DFT results

When the gas-phase reaction Bi(NMe2)2 → Bi(NMe2) + NMe2 is calculated with a collision-limit estimate on CCSD(T)//PBE0-D3(BJ) (remark: not checked against measurements; a ground state's spin is unsure), the log10(k∞,max/s⁻¹) at 200 °C is 4.2, the log10(k∞,max/s⁻¹) at 300 °C is 6.8 and the log10(k∞,max/s⁻¹) at 400 °C is 8.7.
When an In atom (bonded to 6 O; 3.92 Å from the defect) at interstitial H (charge -1; as H on metal; nearest metals In at 1.8 Å, In at 2.7 Å, In at 2.7 Å, In at 3.1 Å and In at 3.1 Å) in a-InGaZnO (In:Ga:Zn = 10:1:1) is calculated with HSE06 on r2SCAN geometries (remark: such values missed their lab check, which had only other elements; a learned potential made the glass; usually not the lowest form at this charge), the C_Q (e²qQ/h) of ¹¹⁵In is -237 MHz.
When an O atom (bonded to 1 In, 1 Ga and 2 Zn; to 2 In and 2 Zn without the defect; 2.39 Å from the defect) at an O vacancy (charge 0; the missing O was bonded to 2 Ga and 1 Zn; nearest metals Zn at 1.5 Å, Ga at 1.5 Å, Ga at 2.6 Å, In at 3.3 Å and In at 3.8 Å) in InGaZnO4 in a low-density amorphous state at 5.24 g/cm³ is calculated with LAK on r2SCAN geometries (remark: such values missed their lab check; a learned potential made the glass; includes a lasting rearrangement of the glass; the sign means little, as η is near 1), the C_Q (e²qQ/h) of ¹⁷O is 2.04 MHz.
We ran HSE06 + Boltzmann transport with a constant mean free path on gamma-Nb4N3 in I4/mmm (after r2SCAN structural relaxation) (remark: not checked against measurements) and found that its relative resistivity change in a transverse magnetic field (orbital effect, averaged over three axes, B times mean free path of 100 T nm) is 0.76 %, its relative resistivity change in a transverse magnetic field (orbital effect, averaged over three axes, B times mean free path of 1000 T nm) is 25 %, its longitudinal Lorentz-force magnetoresistance Δρ/ρ_0 (three-axis mean, B × mean free path = 100 T nm) is 0.20 % and its longitudinal Lorentz-force magnetoresistance Δρ/ρ_0 (three-axis mean, B × mean free path = 1000 T nm) is 4.8 %.